DFT results

r2SCAN+SOC run on Y2Pt2In in P4/mbm, (001) biaxial strain, ε∥ = +3%, ε⊥ = 0 (remark: doubtful) finished: DOS near EF (about ±0.2 eV) = 0.495 states/eV per atom
hybrid DFT (HSE06) run on ThCuPO in P4/nmm, under biaxial strain of -1% in the (110) plane finished: DOS near EF (about ±0.2 eV) = 0.021 states/eV per atom
r2SCAN+rVV10 run on HfPdAg in I4mm, uniaxial ε_[110] = +1%, ε⊥ = 0 finished: DOS near EF (about ±0.2 eV) = 0.341 states/eV per atom, mean Fermi speed = 5.691 10⁵ m/s
DFT-PBEsol run on ScSb in P63/mmc, started as wurtzite finished: DOS near EF (about ±0.2 eV) = 0.124 states/eV per atom, Hill shear modulus = 10.02 GPa, modulus of elasticity (Hill average) = 28.28 GPa, relative energy (rocksalt phase = 0) = 268.0 meV per atom, Poisson's ratio (Voigt–Reuss–Hill average) = 0.411
MGGAC run on MnP-type VS, under biaxial strain of -2.4% in the (010) plane finished: DOS near EF (about ±0.2 eV) = 0.832 states/eV per atom
DFT (LDA) run on Fe6GaSi in R-3m (remark: doubtful: the result may owe much to the strain of another method's geometry) finished: DOS near EF (about ±0.2 eV) = 0.811 states/eV per atom, near-EF spin polarization = -32.10 %
DFT (r2SCAN) run on Sr2CrReO6 in Fm-3m (remark: doubtful) finished: DOS near EF (about ±0.2 eV) = 0.263 states/eV per atom, near-EF spin polarization = -100 %, maximum atom-resolved spin moment = 2.575 Bohr magnetons
DFT (r2SCAN) run on Mn3AlTe6 in Pm, at 4.5 GPa finished: DOS near EF (about ±0.2 eV) = 0.382 states/eV per atom, near-EF spin polarization = 40.59 %, maximum atom-resolved spin moment = 3.624 Bohr magnetons
DFT-PBEsol run on Ta8Ru in I4/mmm, (100) biaxial strain, ε∥ = +3%, ε⊥ = 0 finished: DOS near EF (about ±0.2 eV) = 1.032 states/eV per atom, energy difference ΔE with respect to the unstrained lattice = 44.57 meV per atom, mean biaxial stress (tension positive) = 13.04 GPa
r2SCAN+SOC run on LaMnIn5 in P4/mmm, under biaxial strain of +1% in the (100) plane finished: DOS near EF (about ±0.2 eV) = 0.496 states/eV per atom, maximum atom-resolved spin moment = 3.591 Bohr magnetons, largest magnitude of the atomic orbital moment μL = 0.007 Bohr magnetons
DFT (LDA) run on NbTa4Mo in C2/m finished: DOS near EF (about ±0.2 eV) = 1.066 states/eV per atom
rSCAN run on FePtPdNi5 in P4/mmm finished: DOS near EF (about ±0.2 eV) = 0.944 states/eV per atom, near-EF spin polarization = -66.14 %, maximum atom-resolved spin moment = 3.286 Bohr magnetons
WC run on NiAgGa4 in P4/mmm finished: DOS near EF (about ±0.2 eV) = 0.364 states/eV per atom
DFT (r2SCAN) run on LuAu2 in P6/mmm, under uniaxial strain of +3.6% in the [0001] direction finished: DOS near EF (about ±0.2 eV) = 0.533 states/eV per atom, mean Fermi speed = 6.398 10⁵ m/s, uniaxial normal stress (compression negative) = 2.934 GPa
rev-vdW-DF2 run on WNb2S4Se2 in P3m1 finished: DOS near EF (about ±0.2 eV) = 0.676 states/eV per atom
rev-vdW-DF2 run on Ca5Mg4Al in P4/mmm finished: DOS near EF (about ±0.2 eV) = 0.697 states/eV per atom